Relaxed structures from a DFT study of Fe on Mo's site beside a vacancy of Te in free-standing monolayer 2H-MoTe2

They can include metastable forms and reference structures, such as a clean host or a free molecule. Learned potentials proposed many of the starting structures, and made any amorphous part.

A slab (FeMo35Te71, charge -1, net moment 5 μB), relaxed in r2SCAN+rVV10:
107
Lattice="21.2375 0 0 -10.6187 18.3922 0 0 0 20" pbc="T T F"
Te 3.598 2.033 8.139
Te 1.775 5.133 8.13
Te -1.765 5.177 8.08
Te 7.109 2.045 8.201
Te 10.624 2.05 8.211
Te 14.15 2.039 8.2
Te 17.698 2.003 8.199
Te 8.853 5.12 8.2
Te 12.398 5.114 8.206
Te -3.547 8.211 8.184
Te 3.542 8.208 8.175
Te 7.082 8.186 8.199
Te 10.621 8.188 8.222
Te 14.159 8.184 8.197
Te -5.305 11.248 8.218
Te -1.767 11.245 8.19
Te 1.755 11.244 8.189
Te 5.294 11.236 8.218
Te 8.845 11.26 8.203
Te 12.389 11.26 8.205
Te -7.042 14.296 8.167
Te -3.527 14.304 8.205
Te -0.009 14.299 8.208
Te 3.507 14.289 8.202
Te 7.023 14.279 8.174
Te 5.22 17.324 8.164
Te -8.786 17.41 8.212
Te -5.265 17.358 8.201
Te -1.758 17.369 8.194
Te 1.745 17.367 8.203
Te 8.747 17.371 8.23
Te 5.284 5.124 8.266
Te 15.965 5.117 8.255
Te 0.005 8.153 8.273
Te 10.622 14.355 8.264
Mo 3.647 0.05 9.999
Te -0.01 1.749 9.999
Mo 5.331 3.012 10
Mo 15.915 3.021 10
Mo 8.859 3.081 10
Mo 12.396 3.067 10
Mo 2.087 3.257 9.999
Mo 19.2 3.38 10
Mo -0.008 6.014 10
Mo 10.623 6.127 10
Mo -3.455 6.206 10
Mo 3.457 6.219 10
Mo 7.105 6.158 10
Mo 14.154 6.156 10
Mo -1.813 9.229 10
Mo 1.819 9.231 10
Mo 5.302 9.184 10
Mo 8.835 9.221 10
Mo 12.407 9.217 10
Mo 15.925 9.194 10
Mo -0.007 12.25 10
Mo -7.076 12.287 10
Mo -3.515 12.267 10
Mo 3.503 12.258 10
Mo 7.065 12.27 10
Mo 10.617 12.262 10
Mo -8.717 15.338 10
Mo -5.304 15.306 10
Mo -1.767 15.335 10
Mo 1.753 15.324 10
Mo 5.27 15.302 10
Mo 8.715 15.304 10
Fe 10.619 17.448 10
Mo 6.907 18.327 10
Mo -3.501 18.388 10
Mo -0.01 18.389 10
Mo 3.51 18.38 10
Te 5.283 5.124 11.734
Te 15.965 5.117 11.745
Te 0.005 8.153 11.727
Te 10.622 14.356 11.735
Te 7.109 2.045 11.798
Te 10.624 2.05 11.789
Te 14.15 2.039 11.8
Te 17.698 2.003 11.801
Te 8.853 5.12 11.8
Te 12.398 5.114 11.794
Te -3.547 8.211 11.816
Te 3.542 8.208 11.825
Te 7.082 8.186 11.8
Te 10.621 8.188 11.778
Te 14.159 8.184 11.803
Te -5.305 11.248 11.781
Te -1.767 11.245 11.81
Te 1.755 11.244 11.811
Te 5.294 11.236 11.782
Te 8.845 11.26 11.797
Te 12.389 11.26 11.795
Te -7.042 14.296 11.832
Te -3.527 14.304 11.794
Te -0.009 14.299 11.791
Te 3.507 14.289 11.797
Te 7.023 14.279 11.826
Te 5.22 17.323 11.835
Te -8.786 17.41 11.786
Te -5.265 17.358 11.798
Te -1.759 17.368 11.805
Te 1.746 17.367 11.797
Te 8.748 17.371 11.77
Te 3.598 2.032 11.86
Te 1.775 5.133 11.87
Te -1.765 5.177 11.92

A slab (FeMo35Te71, charge -1, net moment 3 μB), relaxed in r2SCAN+rVV10:
107
Lattice="21.2375 0 0 -10.6187 18.3922 0 0 0 20" pbc="T T F"
Te 17.643 2.042 8.147
Te 3.601 2.05 8.138
Te -1.779 5.18 8.126
Te 7.107 2.045 8.242
Te 14.14 2.049 8.24
Te 1.764 5.132 8.156
Te -3.546 8.214 8.235
Te 3.536 8.191 8.237
Te 1.762 11.246 8.247
Te -1.765 11.253 8.247
Te -7.045 14.292 8.208
Te 3.52 14.297 8.246
Te 7.038 14.271 8.205
Te 8.771 17.323 8.154
Te -8.819 17.364 8.215
Te -5.28 17.368 8.244
Te -1.754 17.371 8.246
Te 1.76 17.372 8.248
Te 5.272 17.354 8.23
Te 10.622 2.05 8.274
Te 5.286 5.109 8.304
Te 8.848 5.115 8.261
Te 12.39 5.116 8.262
Te 15.949 5.121 8.29
Te 0.001 8.166 8.304
Te 7.075 8.175 8.257
Te 10.618 8.179 8.284
Te 14.159 8.183 8.257
Te -5.305 11.249 8.277
Te 5.298 11.231 8.276
Te 8.844 11.239 8.252
Te 12.394 11.246 8.257
Te -3.526 14.308 8.254
Te -0.001 14.306 8.267
Te 10.624 14.317 8.266
Te -0.017 1.907 8.687
Fe 10.543 17.953 9.871
Mo 7.112 0.007 10.041
Mo 14.143 0.006 10.037
Mo 17.66 0.027 9.984
Mo 3.586 0.08 10
Mo 5.313 2.994 10.035
Mo 15.932 3.016 10.026
Mo 1.998 3.174 9.972
Mo 19.259 3.245 9.95
Mo -0.01 6.036 10.03
Mo -3.467 6.19 10.032
Mo 3.448 6.171 10.039
Mo -1.805 9.228 10.049
Mo 7.082 12.275 10.046
Mo 10.615 12.254 10.04
Mo -8.762 15.334 10.011
Mo -5.314 15.311 10.038
Mo 1.774 15.336 10.049
Mo 5.306 15.303 10.029
Mo 8.761 15.325 9.998
Mo 8.843 3.075 10.058
Mo 12.4 3.074 10.056
Mo 7.094 6.147 10.057
Mo 10.619 6.12 10.063
Mo 14.148 6.151 10.054
Mo 1.805 9.222 10.051
Mo 5.301 9.174 10.057
Mo 8.83 9.21 10.059
Mo 12.405 9.212 10.06
Mo 15.928 9.192 10.057
Mo -7.085 12.294 10.051
Mo -3.517 12.275 10.055
Mo -0.001 12.254 10.055
Mo 3.515 12.269 10.052
Mo -1.77 15.341 10.052
Mo 0.003 18.382 10.054
Te 8.873 17.43 11.738
Te -8.928 17.483 11.696
Te 10.624 2.046 11.84
Te 14.173 2.043 11.843
Te 17.741 2.025 11.832
Te 5.267 5.095 11.784
Te 15.97 5.103 11.787
Te -0.002 8.144 11.784
Te 10.618 8.183 11.839
Te 5.304 11.241 11.83
Te -5.309 11.255 11.833
Te 8.849 11.257 11.848
Te 12.386 11.263 11.846
Te -3.54 14.319 11.843
Te 0.002 14.31 11.838
Te 3.54 14.311 11.841
Te 7.068 14.314 11.847
Te 10.616 14.359 11.767
Te -5.317 17.382 11.807
Te 1.777 17.375 11.847
Te 5.321 17.371 11.803
Te 3.518 2.041 11.872
Te 7.083 2.038 11.85
Te -1.757 5.099 11.874
Te 1.735 5.068 11.866
Te 8.842 5.112 11.86
Te 12.399 5.112 11.856
Te -3.536 8.189 11.859
Te 3.528 8.173 11.862
Te 7.073 8.174 11.861
Te 14.162 8.179 11.859
Te -1.766 11.248 11.86
Te 1.765 11.244 11.86
Te -7.073 14.33 11.861
Te -1.766 17.375 11.853

A slab (FeMo35Te71, charge -1, net moment 1 μB), relaxed in HSE06:
107
Lattice="21.0747 0 0 -10.5374 18.2512 0 0 0 20" pbc="T T F"
Te 3.605 2.008 8.133
Te 17.471 2.009 8.134
Te -1.769 5.07 8.127
Te 1.767 5.066 8.129
Te 7.069 2.015 8.203
Te 10.538 2.025 8.23
Te 14.007 2.016 8.202
Te 8.783 5.076 8.204
Te 12.292 5.077 8.204
Te -3.512 8.134 8.177
Te 3.51 8.132 8.177
Te 7.028 8.118 8.2
Te 10.537 8.127 8.244
Te 14.046 8.119 8.2
Te -5.255 11.142 8.243
Te -1.744 11.14 8.192
Te 1.745 11.14 8.192
Te 5.255 11.14 8.243
Te 8.78 11.177 8.206
Te 12.294 11.177 8.206
Te -6.957 14.163 8.154
Te -3.482 14.174 8.207
Te 0 14.171 8.227
Te 3.482 14.174 8.207
Te 6.957 14.163 8.154
Te -5.188 17.201 8.21
Te -1.728 17.219 8.195
Te 1.729 17.219 8.196
Te 5.188 17.201 8.208
Te -8.664 17.261 8.229
Te 8.664 17.261 8.23
Te 5.243 5.079 8.29
Te 15.831 5.08 8.29
Te 0 8.052 8.302
Te 10.537 14.272 8.3
Mo 17.401 0.05 9.998
Mo 3.671 0.052 9.998
Te -0.001 1.695 9.995
Mo 5.31 2.966 10
Mo 15.764 2.968 10
Mo 8.781 3.056 10.001
Mo 12.294 3.056 10.001
Mo 2.101 3.205 9.999
Mo 18.974 3.211 9.999
Mo -0.002 5.904 10
Mo 7.064 6.117 10.002
Mo 10.537 6.067 10.002
Mo 14.01 6.118 10.002
Mo -3.414 6.171 10.001
Mo 3.412 6.169 10.001
Mo -1.815 9.15 10.002
Mo 1.815 9.149 10.002
Mo 5.262 9.085 10.002
Mo 15.812 9.087 10.002
Mo 8.753 9.16 10.001
Mo 12.321 9.16 10.001
Mo 0 12.126 10.002
Mo -7.029 12.191 10
Mo -3.465 12.163 10.001
Mo 3.465 12.162 10.001
Mo 7.028 12.191 10
Mo 10.537 12.162 9.999
Mo -8.58 15.208 9.997
Mo -5.246 15.153 9.999
Mo -1.751 15.208 10.001
Mo 1.752 15.208 10.001
Mo 5.246 15.153 9.999
Mo 8.581 15.207 9.997
Fe 10.538 17.245 9.996
Mo -3.441 18.235 10
Mo 0 18.221 10.001
Mo 3.442 18.235 10
Te 5.243 5.077 11.712
Te 15.831 5.079 11.713
Te 0 8.051 11.7
Te 10.537 14.274 11.695
Te 7.068 2.015 11.799
Te 10.538 2.025 11.773
Te 14.008 2.015 11.799
Te 8.783 5.076 11.799
Te 12.292 5.076 11.799
Te -3.512 8.134 11.827
Te 3.511 8.132 11.827
Te 7.029 8.118 11.803
Te 10.537 8.128 11.759
Te 14.045 8.12 11.803
Te -5.257 11.143 11.758
Te -1.745 11.141 11.811
Te 1.745 11.141 11.811
Te 5.256 11.142 11.758
Te 8.781 11.178 11.794
Te 12.293 11.179 11.794
Te -6.959 14.165 11.844
Te -3.483 14.175 11.794
Te 0 14.172 11.775
Te 3.484 14.175 11.793
Te 6.959 14.164 11.843
Te -5.19 17.202 11.788
Te -1.729 17.219 11.806
Te 1.73 17.22 11.805
Te 5.19 17.201 11.79
Te -8.666 17.261 11.764
Te 8.665 17.261 11.763
Te 3.604 2.007 11.865
Te 17.473 2.008 11.863
Te -1.769 5.068 11.873
Te 1.766 5.064 11.871

A slab (FeMo35Te71, charge -1, net moment 5 μB), relaxed in HSE06:
107
Lattice="21.0747 0 0 -10.5374 18.2512 0 0 0 20" pbc="T T F"
Te 1.763 5.111 8.127
Te -1.749 5.153 8.076
Te 3.573 2.004 8.161
Te 7.058 2.017 8.205
Te 10.544 2.027 8.217
Te 14.041 2.012 8.203
Te 17.56 1.977 8.22
Te 8.785 5.07 8.206
Te 12.306 5.066 8.213
Te 3.517 8.148 8.176
Te 7.03 8.112 8.202
Te 10.541 8.114 8.231
Te 14.051 8.113 8.2
Te -3.517 8.152 8.186
Te 5.254 11.14 8.227
Te -5.259 11.152 8.227
Te -1.75 11.158 8.192
Te 1.744 11.157 8.191
Te 8.779 11.16 8.209
Te 12.298 11.161 8.211
Te -6.973 14.169 8.168
Te -3.493 14.185 8.211
Te -0.005 14.183 8.216
Te 3.48 14.171 8.208
Te 6.963 14.154 8.177
Te -8.689 17.243 8.21
Te -5.207 17.205 8.193
Te -1.739 17.228 8.2
Te 1.732 17.227 8.209
Te 5.167 17.175 8.154
Te 8.656 17.211 8.231
Te 5.238 5.079 8.28
Te 15.848 5.076 8.266
Te 0.008 8.096 8.287
Te 10.544 14.229 8.272
Mo 3.652 0.003 10
Te -0.015 1.754 9.999
Mo 5.304 2.978 9.999
Mo 8.791 3.046 9.999
Mo 12.304 3.032 9.999
Mo 15.781 2.994 9.999
Mo 2.07 3.265 10
Mo 19.042 3.385 10
Mo -0.006 5.967 10
Mo 7.055 6.107 9.999
Mo 10.542 6.067 9.999
Mo 14.046 6.106 9.999
Mo -3.421 6.17 9.999
Mo 3.422 6.183 9.999
Mo 5.265 9.1 9.999
Mo 8.766 9.14 9.999
Mo 12.316 9.136 9.999
Mo 15.803 9.112 9.999
Mo -1.804 9.166 9.999
Mo 1.816 9.168 9.999
Mo -0.004 12.148 9.999
Mo -7.018 12.182 9.999
Mo -3.48 12.166 9.999
Mo 3.475 12.159 9.999
Mo 7.012 12.165 9.999
Mo 10.538 12.15 9.999
Mo -8.633 15.185 9.999
Mo -5.254 15.177 9.999
Mo -1.75 15.211 9.999
Mo 1.744 15.201 9.999
Mo 5.227 15.175 9.999
Mo 8.64 15.163 9.999
Fe 10.544 17.322 10.001
Mo -3.47 18.234 9.999
Mo -0.007 18.242 9.999
Mo 3.485 18.227 9.999
Mo 6.822 18.153 9.999
Te 5.239 5.079 11.719
Te 15.848 5.076 11.733
Te 0.008 8.096 11.712
Te 10.543 14.228 11.725
Te 3.574 2.004 11.839
Te 7.058 2.017 11.794
Te 10.544 2.027 11.781
Te 14.041 2.012 11.795
Te 17.559 1.976 11.779
Te 8.785 5.07 11.792
Te 12.306 5.066 11.785
Te 3.517 8.149 11.822
Te 7.03 8.113 11.796
Te 10.541 8.114 11.767
Te 14.051 8.113 11.798
Te -3.517 8.152 11.813
Te 5.254 11.14 11.771
Te -5.259 11.152 11.771
Te -1.75 11.158 11.807
Te 1.744 11.158 11.807
Te 8.779 11.16 11.789
Te 12.298 11.161 11.787
Te -6.973 14.168 11.83
Te -3.493 14.185 11.788
Te -0.005 14.183 11.782
Te 3.48 14.171 11.79
Te 6.963 14.154 11.821
Te -8.688 17.243 11.79
Te -5.206 17.205 11.806
Te -1.739 17.228 11.798
Te 1.732 17.227 11.789
Te 5.167 17.174 11.844
Te 8.655 17.211 11.768
Te 1.763 5.112 11.873
Te -1.75 5.154 11.924

A slab (FeMo35Te71, charge -1, net moment 1 μB), relaxed in HSE06:
107
Lattice="21.0747 0 0 -10.5374 18.2512 0 0 0 20" pbc="T T F"
Te 3.59 1.999 8.116
Te 17.484 2 8.117
Te -1.763 5.084 8.108
Te 1.761 5.083 8.108
Te 7.069 2.01 8.188
Te 10.538 2.019 8.243
Te 14.006 2.011 8.188
Te 8.781 5.07 8.198
Te 12.294 5.07 8.198
Te -3.511 8.14 8.169
Te 3.511 8.139 8.169
Te 7.025 8.109 8.194
Te 10.537 8.116 8.249
Te 14.049 8.109 8.194
Te -1.746 11.148 8.187
Te 1.747 11.148 8.187
Te 8.778 11.161 8.202
Te 12.296 11.161 8.202
Te -6.973 14.165 8.157
Te -3.493 14.18 8.202
Te 0 14.178 8.237
Te 3.493 14.18 8.202
Te 6.974 14.165 8.157
Te -8.731 17.237 8.224
Te -5.222 17.216 8.244
Te -1.736 17.218 8.19
Te 1.736 17.218 8.191
Te 5.222 17.216 8.244
Te 8.731 17.236 8.224
Te 5.231 5.062 8.313
Te 15.843 5.063 8.312
Te 0 8.058 8.316
Te -5.257 11.142 8.25
Te 5.258 11.142 8.25
Te 10.538 14.234 8.289
Mo 7.105 0 10
Mo 13.97 0.001 10
Mo 3.588 0.073 10
Mo 17.486 0.073 10
Te 0 1.875 9.997
Mo 5.308 2.918 10
Mo 15.766 2.92 10
Mo 8.765 3.056 10.001
Mo 12.31 3.056 10.001
Mo 2.168 3.264 10
Mo 18.907 3.266 10
Mo -0.001 5.888 10
Mo 10.537 6.048 10
Mo 7.071 6.114 10
Mo 14.004 6.115 10
Mo -3.384 6.186 10
Mo 3.382 6.185 10
Mo 5.262 9.075 10
Mo 8.744 9.149 10
Mo 12.33 9.149 10
Mo 15.813 9.075 10
Mo -1.828 9.162 10
Mo 1.829 9.163 10
Mo 0 12.121 10
Mo 10.537 12.135 9.999
Mo -7.039 12.189 10
Mo -3.46 12.172 10
Mo 3.461 12.172 10
Mo 7.039 12.189 10
Mo -5.258 15.142 10
Mo 5.258 15.141 10
Mo -8.619 15.188 9.999
Mo -1.768 15.215 10
Mo 1.768 15.214 10
Mo 8.619 15.186 9.999
Fe 10.537 17.587 9.998
Mo 0 18.2 10.001
Te 5.231 5.062 11.688
Te 15.843 5.063 11.689
Te 0 8.058 11.684
Te -5.258 11.142 11.75
Te 5.258 11.142 11.75
Te 10.538 14.234 11.71
Te 7.069 2.01 11.813
Te 10.538 2.019 11.758
Te 14.006 2.01 11.813
Te 8.781 5.07 11.803
Te 12.294 5.07 11.803
Te -3.511 8.14 11.832
Te 3.511 8.139 11.832
Te 7.025 8.109 11.806
Te 10.537 8.116 11.751
Te 14.049 8.109 11.806
Te -1.746 11.149 11.814
Te 1.747 11.149 11.814
Te 8.779 11.161 11.797
Te 12.296 11.161 11.797
Te -6.974 14.165 11.842
Te -3.493 14.181 11.799
Te 0 14.178 11.764
Te 3.493 14.18 11.799
Te 6.974 14.165 11.842
Te -8.732 17.237 11.775
Te -5.223 17.216 11.756
Te -1.736 17.218 11.811
Te 1.736 17.218 11.81
Te 5.222 17.216 11.756
Te 8.731 17.236 11.774
Te 3.59 1.998 11.884
Te 17.484 1.999 11.883
Te -1.763 5.083 11.892
Te 1.761 5.082 11.892

A slab (FeMo35Te71, charge -2, net moment 4 μB), relaxed in r2SCAN+rVV10:
107
Lattice="21.2375 0 0 -10.6187 18.3922 0 0 0 20" pbc="T T F"
Te 3.602 2.028 8.14
Te 17.632 2.027 8.139
Te -1.776 5.117 8.121
Te 1.772 5.116 8.122
Te 7.11 2.037 8.201
Te 10.617 2.047 8.221
Te 14.123 2.037 8.2
Te 8.847 5.123 8.2
Te 12.388 5.123 8.2
Te -3.539 8.203 8.173
Te 3.536 8.203 8.173
Te 7.078 8.191 8.199
Te 10.617 8.201 8.231
Te 14.156 8.191 8.198
Te -5.296 11.24 8.227
Te -1.76 11.236 8.188
Te 1.756 11.235 8.188
Te 5.293 11.24 8.227
Te 8.846 11.278 8.205
Te 12.388 11.279 8.205
Te -7.017 14.287 8.152
Te -3.513 14.294 8.204
Te -0.002 14.29 8.213
Te 3.509 14.293 8.204
Te 7.013 14.286 8.152
Te -5.242 17.345 8.205
Te 5.239 17.345 8.205
Te -8.76 17.413 8.233
Te -1.747 17.359 8.191
Te 1.743 17.358 8.191
Te 8.757 17.412 8.231
Te 5.276 5.12 8.276
Te 15.958 5.12 8.276
Te -0.002 8.128 8.283
Te 10.617 14.397 8.289
Mo 3.686 0.054 10
Mo 17.549 0.052 10
Te -0.002 1.717 9.998
Mo 5.335 2.999 10
Mo 15.899 2.999 10
Mo 8.848 3.083 10
Mo 12.386 3.083 10
Mo 2.091 3.252 10.001
Mo 19.142 3.253 10
Mo -0.002 5.98 10
Mo 10.617 6.129 10
Mo -3.443 6.221 10
Mo 3.439 6.22 10
Mo 7.105 6.167 10
Mo 14.129 6.167 10
Mo -5.299 9.178 10
Mo -1.821 9.224 10
Mo 1.817 9.224 10
Mo 5.296 9.178 10
Mo 8.824 9.236 10.001
Mo 12.41 9.236 10
Mo -0.002 12.236 10
Mo -7.068 12.291 10.001
Mo -3.499 12.261 10
Mo 3.495 12.261 10.001
Mo 7.065 12.291 10.001
Mo 10.617 12.28 10.001
Mo -8.66 15.318 10.001
Mo -5.286 15.287 10.001
Mo -1.759 15.329 10.001
Mo 1.756 15.329 10.001
Mo 5.282 15.286 10.001
Mo 8.656 15.318 10.001
Fe 10.616 17.25 9.999
Mo -3.477 18.378 10.001
Mo -0.002 18.371 10
Mo 3.473 18.378 10
Te 5.276 5.12 11.724
Te 15.958 5.12 11.724
Te -0.002 8.128 11.717
Te 10.616 14.397 11.712
Te 7.111 2.037 11.8
Te 10.617 2.047 11.78
Te 14.124 2.037 11.8
Te 8.847 5.123 11.8
Te 12.388 5.123 11.8
Te -3.539 8.203 11.827
Te 3.535 8.203 11.827
Te 7.078 8.191 11.802
Te 10.617 8.201 11.769
Te 14.156 8.191 11.802
Te -5.296 11.24 11.774
Te -1.76 11.235 11.813
Te 1.756 11.235 11.813
Te 5.293 11.239 11.774
Te 8.846 11.278 11.796
Te 12.388 11.278 11.796
Te -7.018 14.287 11.849
Te -3.513 14.293 11.797
Te -0.002 14.289 11.788
Te 3.509 14.293 11.798
Te 7.014 14.287 11.849
Te -5.243 17.345 11.796
Te 5.239 17.345 11.795
Te -8.761 17.414 11.767
Te -1.747 17.359 11.81
Te 1.743 17.359 11.81
Te 8.757 17.413 11.768
Te 3.602 2.028 11.862
Te 17.632 2.027 11.86
Te -1.776 5.117 11.879
Te 1.772 5.117 11.879

A slab (FeMo35Te71, charge -2, net moment 2 μB), relaxed in r2SCAN+rVV10:
107
Lattice="21.2375 0 0 -10.6187 18.3922 0 0 0 20" pbc="T T F"
Te 3.601 2.031 8.139
Te 17.632 2.031 8.137
Te -1.773 5.112 8.126
Te 1.77 5.113 8.125
Te -7.009 14.284 8.142
Te 7.007 14.284 8.142
Te 7.108 2.04 8.2
Te 10.617 2.049 8.218
Te 14.126 2.04 8.2
Te 8.846 5.125 8.2
Te 12.388 5.125 8.199
Te -3.537 8.202 8.173
Te 3.535 8.202 8.174
Te 7.078 8.193 8.197
Te 10.617 8.204 8.23
Te 14.157 8.193 8.197
Te -5.295 11.24 8.226
Te -1.759 11.236 8.188
Te 1.756 11.236 8.188
Te 5.292 11.24 8.227
Te 8.845 11.28 8.203
Te 12.389 11.28 8.203
Te -3.511 14.296 8.203
Te -0.001 14.293 8.211
Te 3.508 14.296 8.203
Te -5.249 17.347 8.205
Te 5.247 17.348 8.207
Te -8.765 17.408 8.234
Te -1.749 17.363 8.191
Te 1.746 17.363 8.191
Te 8.764 17.41 8.234
Te 5.277 5.122 8.272
Te 15.957 5.122 8.272
Te -0.002 8.13 8.278
Te 10.617 14.402 8.299
Mo 3.683 0.06 10.001
Mo 17.554 0.064 10.001
Te -0.001 1.711 10.003
Mo 5.334 3.006 9.999
Mo 15.901 3.005 9.999
Mo 8.848 3.085 9.999
Mo 12.386 3.085 9.999
Mo 2.08 3.244 10
Mo 19.153 3.241 10
Mo -0.001 5.99 10
Mo 10.617 6.132 9.999
Mo -3.446 6.217 9.999
Mo 3.443 6.218 9.999
Mo 7.104 6.168 9.999
Mo 14.131 6.168 9.999
Mo -5.298 9.178 9.999
Mo -1.817 9.223 9.999
Mo 1.814 9.224 9.999
Mo 5.296 9.178 9.999
Mo 8.823 9.238 9.999
Mo 12.411 9.238 9.999
Mo -0.001 12.24 9.999
Mo -7.067 12.295 9.999
Mo -3.498 12.262 9.999
Mo 3.495 12.263 9.999
Mo 7.065 12.295 9.999
Mo 10.617 12.277 9.999
Mo -8.635 15.308 10.001
Mo -5.288 15.284 10
Mo -1.758 15.332 9.999
Mo 1.756 15.332 9.999
Mo 5.285 15.284 10
Mo 8.632 15.31 10.001
Fe 10.618 17.19 10.002
Mo -3.482 18.381 9.999
Mo -0.001 18.375 9.999
Mo 3.479 18.381 9.999
Te 5.278 5.123 11.727
Te 15.957 5.122 11.726
Te -0.002 8.131 11.721
Te 10.617 14.402 11.701
Te 7.109 2.04 11.798
Te 10.617 2.049 11.78
Te 14.125 2.04 11.798
Te 8.847 5.125 11.798
Te 12.388 5.125 11.798
Te -3.538 8.202 11.825
Te 3.535 8.202 11.825
Te 7.078 8.193 11.801
Te 10.617 8.203 11.768
Te 14.157 8.193 11.801
Te -5.295 11.24 11.772
Te -1.759 11.236 11.811
Te 1.756 11.236 11.811
Te 5.292 11.24 11.772
Te 8.845 11.28 11.795
Te 12.39 11.28 11.795
Te -3.51 14.295 11.796
Te -0.001 14.293 11.787
Te 3.508 14.296 11.796
Te -5.248 17.346 11.795
Te 5.246 17.348 11.793
Te -8.765 17.407 11.768
Te -1.748 17.363 11.807
Te 1.746 17.363 11.808
Te 8.764 17.409 11.768
Te 3.602 2.032 11.861
Te 17.631 2.032 11.863
Te -1.774 5.113 11.874
Te 1.771 5.114 11.875
Te -7.008 14.283 11.858
Te 7.006 14.284 11.858

A slab (FeMo35Te71, charge -2, net moment 4 μB), relaxed in r2SCAN+rVV10:
107
Lattice="21.2375 0 0 -10.6187 18.3922 0 0 0 20" pbc="T T F"
Te -1.765 5.17 8.092
Te 1.761 5.169 8.093
Te 3.56 2.005 8.151
Te 7.095 2.034 8.189
Te 10.618 2.043 8.221
Te 14.14 2.033 8.19
Te 17.676 2.004 8.152
Te 8.839 5.11 8.2
Te 12.396 5.11 8.2
Te -3.542 8.225 8.168
Te 3.538 8.225 8.168
Te 7.071 8.176 8.196
Te 10.617 8.177 8.229
Te 14.163 8.176 8.197
Te -5.302 11.246 8.225
Te 5.298 11.246 8.224
Te 8.843 11.247 8.203
Te 12.391 11.247 8.204
Te -1.763 11.259 8.185
Te 1.76 11.259 8.185
Te -7.054 14.292 8.173
Te -3.529 14.305 8.2
Te -0.001 14.307 8.215
Te 3.526 14.305 8.2
Te 7.051 14.291 8.173
Te 10.617 14.318 8.244
Te -8.841 17.372 8.223
Te -5.283 17.351 8.213
Te -1.761 17.366 8.194
Te 1.759 17.366 8.194
Te 5.28 17.35 8.213
Te 8.839 17.37 8.223
Te 5.254 5.108 8.286
Te 15.981 5.107 8.287
Te -0.002 8.164 8.289
Mo 3.598 0.004 9.999
Mo 17.637 0.002 10
Te -0.002 1.917 10.001
Mo 5.322 2.97 9.999
Mo 15.913 2.97 9.999
Mo 8.835 3.071 9.998
Mo 12.4 3.071 9.999
Mo 2.13 3.362 10
Mo 19.103 3.365 10
Mo -0.001 6.007 10
Mo 10.618 6.108 9.999
Mo -3.42 6.25 10
Mo 3.417 6.249 9.999
Mo 7.095 6.154 9.999
Mo 14.14 6.154 9.999
Mo -5.302 9.183 10
Mo 5.299 9.183 9.999
Mo 8.823 9.208 9.999
Mo 12.412 9.208 9.999
Mo -1.831 9.252 9.999
Mo 1.827 9.252 9.999
Mo 10.617 12.243 10
Mo -7.077 12.279 10
Mo -3.507 12.274 9.999
Mo -0.002 12.252 9.999
Mo 3.503 12.274 9.999
Mo 7.074 12.278 9.999
Mo -8.761 15.283 10
Mo -5.302 15.295 9.999
Mo -1.773 15.335 9.999
Mo 1.77 15.335 9.999
Mo 5.298 15.295 9.999
Mo 8.759 15.282 10
Fe 10.618 17.754 9.999
Mo -3.502 18.39 9.999
Mo -0.001 18.371 9.998
Mo 3.5 18.389 9.999
Te 5.254 5.108 11.712
Te 15.981 5.107 11.712
Te -0.002 8.164 11.71
Te 3.56 2.005 11.847
Te 7.096 2.034 11.808
Te 10.618 2.043 11.776
Te 14.14 2.033 11.808
Te 17.675 2.004 11.847
Te 8.839 5.11 11.798
Te 12.396 5.11 11.798
Te -3.542 8.226 11.831
Te 3.538 8.225 11.83
Te 7.071 8.176 11.802
Te 10.617 8.177 11.77
Te 14.163 8.176 11.802
Te -5.302 11.247 11.774
Te 5.298 11.246 11.774
Te 8.843 11.247 11.795
Te 12.391 11.247 11.795
Te -1.763 11.259 11.813
Te 1.76 11.259 11.813
Te -7.053 14.292 11.826
Te -3.529 14.305 11.798
Te -0.002 14.307 11.783
Te 3.526 14.305 11.798
Te 7.05 14.291 11.826
Te 10.617 14.319 11.755
Te -8.841 17.372 11.777
Te -5.283 17.351 11.785
Te -1.761 17.366 11.803
Te 1.758 17.366 11.803
Te 5.28 17.35 11.785
Te 8.839 17.371 11.776
Te -1.765 5.171 11.908
Te 1.762 5.17 11.907
